TiN(111) capped with a complete NH layer in place of the next N layer, reaction N-H* + RuO4 → N-RuO3(OH)*, 0.93 nm² of surface per supercell; rev-vdW-DF2//r2SCAN+rVV10 (remark: r2SCAN+rVV10 missed its lab check on barriers; a structure isn't fully relaxed); ΔETS (vs. separated reactants) -1.18 eV
gas-phase dissociation BCl3(SMe2)⁺ (in loosely held pieces) → BCl3⁺ + Me2S; ωB97M-V//ωB97X-D3(BJ) (remark: not checked against measurements); reaction energy for dissociation at 0 K 3.16 eV
180° DW on (31-40) in wurtzite-type SiC, at +2% biaxial strain transverse to the polar axis, IDB* domain wall, kink-to-kink distance 3½ cells, step carried by the kinks already present; r2SCAN+rVV10 (remark: this method missed its lab check); expansion perpendicular to the domain wall 4 pm
Si2N2O (space group Cmc21), interstitial H next to interstitial H, charge +1, spin 1/2, about C1 symmetry, nucleus: Si with 1 O at 1.62 Å and 3 N at 1.72 to 1.73 Å, 2.72 Å from the atom with the most spin; PBEsol on HSE06 geometries (remark: this charge is never the stable one; the isotropic part lacks core polarization); A_iso(²⁹Si) -0.61 MHz; silicon-29 dipolar hyperfine coupling constant (A∥ − A_iso)/2 -0.65 MHz
amorphous indium gallium oxide (1:2 In:Ga) with one O replaced by N, mean over 3 sites with 3 Ga around the replaced O; HSE06 (remark: a learned potential made the glass; not checked against measurements, and a related check on crystals missed); E(+/-) - E_VBM 1.92 eV
7 at.% F-doped silica glass (SiOF) modeled as Si36F8O68, one H2O molecule, lowest-energy site in one cell, centered 2.64 Å from the nearest atom of the pristine glass, shortest contact H–O 1.91 Å; r2SCAN+rVV10 (remark: not checked against measurements; the glass is a bond-switching model); solution energy E_sol (gas-phase reference, negative = bound) -0.54 eV; ZPE term in the dissolution energy 0.10 eV
a-InGaZnO4 (low density, 5.24 g/cc), Ga atom (with a share of the trapped electrons; neighbours O at 1.86, 1.89 and 1.90 Å; nearest metal In at 2.64 Å; 4.2 Å from the defect) at interstitial H (charge -1; as a hydroxyl; nearest metals Zn at 2.5 Å, Ga at 2.5 Å, In at 2.6 Å, In at 2.7 Å and Zn at 3.0 Å); r²SCAN (remark: not checked against measurements; a learned potential made the glass; metals trap two of the electrons, and in HSE06 such forms are almost never as stable as charge +1; includes a lasting rearrangement of the glass; without the cell's charged background, about 0.2 eV higher per unit of positive charge; with the core hole its sign may differ); Ga 1s BE shift (initial state only) vs. mean Ga BE of the defect-free film 0.21 eV; initial-state contribution to the Ga 1s binding energy shift, referenced to the same atom with no defect present 0.45 eV
aqueous conversion of [Ti(C5HF6O2)(OH)3(H2O)] (distorted octahedral, singlet, ligand bound by 2 carbonyl O) to [TiO(C5HF6O2)(OH)(H2O)] (square pyramidal, singlet, ligand bound by 2 carbonyl O), balanced by liquid water; ligand, in any protonation state: hexafluoroacetylacetonate; ωB97M-V/SMD//B3LYP-D4 with no outer waters (remark: not checked against measurements); standard Gibbs energy change at 25 °C 18.4 kJ/mol
WH2 + O⁺ dissociation channel of isolated W(O)H2⁺; ωB97M-V//ωB97X-D3(BJ) (remark: not checked against measurements); reaction energy for dissociation at 0 K 12.89 eV
W in place of one Si atom 1.5 Å below the Si-terminated IrSi(011) surface, axes b < a < c; r2SCAN+rVV10 on rescaled rev-vdW-DF2 geometries (remark: the same calculation in rev-vdW-DF2 missed its lab check on pure metals; a whole plane shifted sideways, so it may depend on the slab's size); E_f(W_Si) with respect to solid W and Si 2.28 eV
bare Ru(0001), reaction Ru(chd)(CO)3 → Ru(chd)(CO)2* + CO* (Ru(chd)(CO)3 = tricarbonyl(1,3-cyclohexadiene)ruthenium) at a full inhibitor layer of butanethiol (bound by BuSH → C4H9S* + ½ H2; 5.7 per nm²), 1.57 nm² cell, gas at 10 Pa; transition-state theory on optB88-vdW//r2SCAN+rVV10 (remark: not checked against measurements; a spectator ligand has slipped on or left its metal; from a constrained structure, not a true saddle; the inhibitors move aside, over an unknown barrier; the top may be a constrained point on the way into the layer; with estimated vibrations); base-10 logarithm of the reverse rate coefficient in s⁻¹ at 250 °C -5.8
anatase cell of 8 TiO2 units with 1 Sc and 1 V occupying Ti positions, relaxed to zero stress, lowest-energy configuration sampled; LDA (remark: the same calculation in r2SCAN+rVV10 missed its lab check; these methods wrongly put other TiO2 phases below rutile); energy relative to rutile -14.2 meV per formula unit
adsorption system of CF3COOH on hydroxylated TiO2(001) (anatase), 4.7 terminal OH nm^-2, adsorbed as the whole molecule, 0.78 per square nanometre; r2SCAN+rVV10 (remark: the real surface's reconstruction is left out); shortest O-H···O hydrogen bond length, from the adsorbate's H to the acceptor 1.49 Å; largest change in d(O–H) from the free to the adsorbed molecule 0.065 Å; largest change in d(C–O) from the free to the adsorbed molecule -0.049 Å; largest change in d(C–F) from the free to the adsorbed molecule -0.003 Å
α-cristobalite SiO2(101) surface with 4.9 single silanol groups per nm², surface O atom (bonded to Si, and to Hf of the adsorbate; 0.3 Å below the adsorbate-free surface's top heavy atom) beside the adsorbed product of the step O-Hf(NEtMe)3* + Me2NNH2 → O-Hf(NEtMe)2(NHNMe2)* + HNEtMe (earlier: Hf(NEtMe)4 binds at O-H and loses NEtMe as HNEtMe), adsorbate coverage of 0.61 per nm²; HSE06 ΔSCF on r2SCAN+rVV10 geometries (remark: its lab check passed, but had no case like this; the product may have lower forms); binding energy Eb of the oxygen 1s level with respect to the vacuum level of the surface without adsorbates (calibrated to one measured line) 536.14 eV; O 1s core-level shift with respect to the substrate line -1.81 eV
bond cleavage in isolated TaO(OH)⁻ giving TaO + OH⁻; ωB97M-V//ωB97X-D3(BJ) (remark: not checked against measurements); reaction energy for dissociation at 0 K 4.48 eV
N on O's site in amorphous In-Ga-Zn oxide (In:Ga:Zn = 5:1:6), at an O site originally bonded to Ga at 1.82 Å, Zn at 1.85 Å, In at 2.06 Å; HISS (remark: a learned potential made the glass; not checked against measurements, and a related check on crystals missed; one site in one model); E_CBM - E(+/-) 0.89 eV; E(+/-) - E_VBM 1.97 eV
Ni2Si (space group Pnma), Ni on Si's site; PBEsol + dilute-defect thermodynamics with r2SCAN vibrations (remark: not checked against measurements); log10 ceq (per lattice site) at 400 °C, stoichiometric composition -7.4; log10 ceq (per lattice site) at 400 °C, Ni-rich by 0.2 at.% -2.7; log10 ceq (per lattice site) at 400 °C, Si-rich by 0.2 at.% -20.6
bare C54 TiSi2(001) surface, Mo(CO)6 adsorbed, 1.57 nm² of surface per supercell; RPBE//r2SCAN+rVV10 (remark: not checked against measurements; includes a rearrangement of the surface; the adsorbed molecule has a nearly broken bond; the slab has a lower form); molecular ΔE_ads (negative for binding) -0.71 eV
the reaction SiClOH* → SiOH* + Cl* on Si-terminated Mo5Si3(110); harmonic transition-state theory on optB88-vdW//rev-vdW-DF2 (remark: the same calculation in rev-vdW-DF2 missed its lab check on barriers); log₁₀ of the forward rate constant kf (s⁻¹) at 200 °C 4.4; log₁₀ of the forward rate constant kf (s⁻¹) at 300 °C 5.8; log₁₀ of the forward rate constant kf (s⁻¹) at 400 °C 6.8; 300 °C reverse rate constant per site at unit coverages, log10(k/s⁻¹) 3.6
non-crystalline In–Ga–Zn oxide with [In]:[Ga]:[Zn] = 3:1:2, O atom (bonded to 1 In and 2 Zn; 3.43 Å from the defect) at an O vacancy (charge 0; the missing O was bonded to 1 In, 1 Ga and 2 Zn; nearest metals Ga at 1.7 Å, In at 1.9 Å, Zn at 2.4 Å, Zn at 2.9 Å and Zn at 2.9 Å); r²SCAN (remark: such values missed their lab check; a learned potential made the glass; includes a lasting rearrangement of the glass); ¹⁷O quadrupolar coupling constant C_Q 4.90 MHz; asymmetry ηQ of the quadrupole coupling tensor 0.12
aqueous cleavage of the Si-O bond of Si(OH)3-OAl(OH)3⁻ (a cluster model of a silicate of Al) by HF2⁻, 3 additional explicit water molecules, 1 M etchant, associative mechanism; ωB97M-V/SMD//B3LYP-D4 (remark: this method missed its lab check; continuum solvation is poor at so high a charge; the metal has fewer neighbors than in many solids, so may react far more easily than its film; the metal may hold too few waters; forms with a further bridge, which can be much lower, were left out); electronic part (gas phase) of the Gibbs activation barrier at 25 °C 181.8 kJ/mol; continuum solvation term of the activation Gibbs energy ΔG‡ at 25 °C -196.8 kJ/mol; zero-point component ΔE_ZPE of the Gibbs activation energy at 25 °C 10.4 kJ/mol; thermal enthalpy term in the activation free energy at 25 °C -7.0 kJ/mol; entropic contribution (−TΔS‡) to the Gibbs free energy of activation at 25 °C 71.0 kJ/mol
cubic In2O3, substitutional Br impurity at the O site (BrO), most stable geometry for each charge state; DD-r2SCAN (remark: not checked against measurements); E(3+/2+) - E_VBM 0.56 eV; dε(+3/+2)/dP, referenced to the VBM -15 meV/GPa; pressure coefficient of the depth of the (+3/+2) charge transition level below the conduction band edge 51 meV/GPa
Ca4Rh3H12 (space group Im-3m), r2SCAN-relaxed structure; PBEsol + Boltzmann transport with a constant mean free path (remark: the same calculation in r2SCAN missed its lab check; the mean Hall coefficient's sign depends on the scattering that is assumed); ordinary Hall coefficient R0 in the weak-field limit at 295 K (negative for electron-like carriers) -1.00 ×10⁻¹⁰ m³/C
La/Ta co-substituted Pca2₁ Hf0.5Zr0.5O2 (La on 6.25% of cation sites, Ta on 6.25% of cation sites), fully relaxed Hf14Zr14La2Ta2O64 supercell, one special quasi-random structure; r2SCAN+rVV10; effective coordination number of La 6.8; mean bond distance of La to its bonded neighbours 2.369 Å; effective coordination number of Hf 6.7; mean bond distance of Hf to its bonded neighbours 2.134 Å; effective coordination number of Zr 6.7; mean bond distance of Zr to its bonded neighbours 2.147 Å